First-principles data

[HSE06 on r2SCAN geometries] a-InGaZnO4 obtained at a quenching rate of 270 K ps⁻¹, O atom (bonded to 2 In, 1 Ga and 1 Zn; to 1 In, 1 Ga and 1 Zn without the defect; 2.70 Å from the defect) at interstitial H (charge -1; as H on metal; nearest metals In at 1.8 Å, In at 1.9 Å, In at 2.6 Å, Zn at 3.2 Å and In at 3.6 Å) (remark: such values missed their lab check; a learned potential made the glass; usually not the lowest form at this charge; the sign means little, as η is near 1): oxygen-17 quadrupolar coupling C_Q = 1.81 MHz
[r2SCAN+rVV10] (101) surface of α-cristobalite SiO2 with a single-silanol density of 4.9 nm⁻², etch step (*O)3Sn(OH) + HCl(g) → (*O)3SnCl + H2O(g) (HCl replacing OH; Sn in place of the reacting Si atom), 1.63 nm² surface cell (remark: the saddle covers only a later part of the step): zero-point correction to the activation barrier (from the start of the path) = -0.02 eV, change in zero-point energy from the separated reactants to the transition state = 0.14 eV